rev-vdW-DF2 gives the surface step CH$_3$N(C)CH$_3$* + O* → CH$_3$N(C)CH$_2$* + OH* on the (110) face of tungsten (remark: not checked against measurements) a reaction energy with each species adsorbed separately of 0.92 eV.

optB88-vdW//rev-vdW-DF2 predicts that the surface step C$_2$H$_5$* + O* → C$_2$H$_4$* + OH* on the (111) face of iridium (remark: not checked against measurements) has a reaction energy with each species adsorbed separately of 0.00 eV.